Simulation summary

With ωB97M-V//r²SCAN+rVV10, we obtain for CH4 on an amorphous SiO2 surface with an Si-CH3 density of 4.1 nm⁻² (0.69 intact molecules per nm²) (remark: not checked against measurements; one small patch, and a learned potential made the glass) an E_slab+ads − E_slab − E_ads,free of -0.22 eV.